Crystal	Space group	System	Method	Remark	Result
clean iridium (111) surface	-	ordered monolayer of the phosphonic acid C10H6F17O3P (R-PO(OH)2 → RPO3H* + ½ H2, R = 1H,1H,2H,2H-perfluorodecyl)	rev-vdW-DF2	this kind of calculation missed its lab check	packing density with the lowest energy per molecule among 2.24, 2.62 and 3.14 3.14 molecules/nm²
cubic Y2O3	Ia-3	Au-for-Y substitution, 24d site, 6-fold O coordination, mean distance 2.28 Å	r²SCAN with HSE06 band edges	the carriers may be the host's own; a charge may not be stable; a further charge may be stable	q_min (lowest stable charge state) -4 e
α-cristobalite SiO2(101) with 4.9 single silanols per nm²	-	reaction O-BMe2* + NH3 → O-BMe(NH2)* + CH4 (co-reactant's ligand exchange; following O-H* + BMe3 → O-BMe2* + CH4; the grafted B is bonded to one O of the surface), 1.63 nm² cell	transition-state theory on HSE06-D3(BJ)//r²SCAN+rVV10	r2SCAN+rVV10 missed its lab check on barriers	log_10 r for barrier crossing from the gas phase (r in s⁻¹ per unoccupied site, p = 1 Torr, T = 100 °C) -9.2; log_10 r for barrier crossing from the gas phase (r in s⁻¹ per unoccupied site, p = 1 Torr, T = 200 °C) -7.4; log_10 r for barrier crossing from the gas phase (r in s⁻¹ per unoccupied site, p = 1 Torr, T = 300 °C) -6.3; log_10 r for barrier crossing from the gas phase (r in s⁻¹ per unoccupied site, p = 1 Torr, T = 400 °C) -5.4; log10 of the rate constant (s⁻¹) for reaction from the adsorbed state at 100 °C -9.1; log10 of the rate constant (s⁻¹) for reaction from the adsorbed state at 200 °C -4.8
Ir interstitial in a-TiSi2O6	-	charge state q = -1, electron chemical potential at midgap, average over the cells' most stable sites	PBEsol on r²SCAN geometries	not checked against measurements; a learned potential made the glass; the glass settled further in some cells	solution energy relative to bulk Ir 4.66 eV; dissolution energy with respect to a free Ir atom -3.72 eV
gas-phase ligand exchange Cu(dmap)2 + SiH3N(CH3)2 → Cu(N(CH3)2)(dmap) + SiH3OCH(CH2N(CH3)2)(CH3)	-	dmap: 1-dimethylamino-2-propoxide	PW6B95-D3(BJ)//ωB97X-D3(BJ)	not checked against measurements	reaction enthalpy ΔH_r (298 K) 49.8 kJ mol⁻¹
OH on Cl-precovered Cu(100) c(2×2) (0.5 ML Cl, fourfold hollow sites)	-	undissociated, 0.99 molecules/nm²	r²SCAN+rVV10	-	surface distortion energy 0.75 eV; molecular deformation energy on adsorption 0.01 eV; interaction energy of the strained adsorbate and surface in the distortion/interaction analysis -3.13 eV; nonlocal correlation contribution to the adsorption energy (dispersion) -0.16 eV; ZPE change on adsorption 0.16 eV; maximum adsorbate vibrational wavenumber (harmonic approximation) 3688 cm⁻¹
tetragonal SrTiO3	-	Re-for-Ti substitution, total magnetization (μB): 0 for q = +3, 1 for q = +2	HISS + one-dimensional multiphonon theory with HSE06 coupling	depends on the cell's size; may include a distortion of the host itself; from an extrapolated curve; other routes probably dominate; such values missed their lab check badly, and real capture can be far faster	direct multiphonon electron capture cross-section at room temperature, charge state +3 7.4e-16 cm²
gas-phase oxygen transfer IrCp + N2O → IrOCp + N2	-	-	collision theory for hard spheres 5 Å across	not checked against measurements; no saddle was found, and the real rate may be far lower; needs a change of spin, so may be far slower	decadic logarithm of an upper limit on the high-pressure rate constant k_∞ (cm³ molecule⁻¹ s⁻¹) on the singlet potential energy surface at 100 °C -9.4; decadic logarithm of an upper limit on the high-pressure rate constant k_∞ (cm³ molecule⁻¹ s⁻¹) on the singlet potential energy surface at 200 °C -9.4; decadic logarithm of an upper limit on the high-pressure rate constant k_∞ (cm³ molecule⁻¹ s⁻¹) on the singlet potential energy surface at 300 °C -9.4; decadic logarithm of an upper limit on the high-pressure rate constant k_∞ (cm³ molecule⁻¹ s⁻¹) on the singlet potential energy surface at 400 °C -9.3
hydroxylated α-Al2O3(1-102), with 4.1 terminal OH and 4.1 bridging OH per nm², after adsorbing 6.6 HF per nm²	-	surface unit cell of 1.22 nm²	r²SCAN+rVV10	a rebuilt layer, which a real surface needn't reach; from a provisional projection; the starting surface has a lower form	F-Al ICOHP (avg.), added F attached to 1 Al -6.61 eV; mean ICOBI per F–Al bond, added F with 1 Al neighbours 0.47
V_OH defect (one H inside an O vacancy) in a-In-Si-Zn-O with In:Si:Zn = 3:1:2	-	11 electron-trapping sites sampled, Fermi level at the CBM	HSE06 (relaxed in HSE06)	a learned potential made the glass; not checked against measurements	share of sites most stable in charge state +1 100 %
perovskite-type CaTiO3 in which indium replaces 1 of the titanium atoms and fluorine replaces 1 of the oxygen atoms in 8 formula units	-	lowest-energy config. found, stress σ = 0, s.g. P1	HSE06 on r²SCAN+rVV10 geometries	not checked against measurements	theoretical band gap 3.85 eV
amorphous gallium-zinc oxide (1:1 Ga:Zn)	-	Ga atom (neighbours O at 1.75, 1.76 and 1.79 Å; nearest metal Ga at 2.95 Å; 2.86 Å from the defect) at an O vacancy (charge +2; the missing O was bonded to 2 Ga and 1 Zn; nearest metals Zn at 2.0 Å, Ga at 2.2 Å, Ga at 2.9 Å, Zn at 3.3 Å and Ga at 3.5 Å)	LAK ΔSCF on r²SCAN geometries	not checked against measurements; a learned potential made the glass; without the cell's charged background, about 0.2 eV higher per unit of positive charge	E_B(Ga 2p) − ⟨E_B(Ga 2p, defect-free film)⟩ 1.06 eV